| Crystal | Space group | Case | Method | Remark | Result |
|---|---|---|---|---|---|
| CdGeAsSb | Cc, #9 | keeping the CdSnAsSb lattice | TM | - | calculated band gap 0.00 eV |
| CuAu2In | P4/mmm | - | DFT-PBEsol | - | bulk modulus 137 GPa |
| defect chalcopyrite CdAl2Te4 | - | - | DFT (LDA) | - | volume 30.5 Å³/atom |
| Ga2Al2N3As | Cmm2, #35 | - | r²SCAN0 | doubtful | calculated smallest direct gap 1.181 eV |